Calculated properties

| Formula | Space group | Functional | Remark | Result |
|---|---|---|---|---|
| Mo2SiS6 | P-3m1 | HSE06 hybrid DFT | - | computed E_g^dir 1.98 eV |
| Zn3Te2S | Cc | r²SCANh | - | computed E_g^dir 2.37 eV; computed fundamental gap including spin–orbit effects 2.19 eV; ρ 5.30 g/cm^3; E_compound − E_competing phases 36 meV/atom |
| Ca3Ta2Nb4O12 | Pmm2, #25 | HSE06 hybrid DFT | - | computed E_g^dir 2.40 eV |
| HoLuF6 | Fm-3m, #225 | r²SCAN0 | 4f levels left out | computed E_g^dir 10.36 eV |